First-principles data

Formula, Symmetry, Theory, Remark, Result
rhombohedral lithium erbium selenide (LiErSe₂), R3̄m, HSE, 4f levels left out, calculated least direct gap 3.73 eV
orthorhombic rubidium titanium oxide (Rb₂TiO₃), Cmce, HSE, -, calculated least direct gap 5.64 eV; calculated band gap with spin-orbit coupling 5.62 eV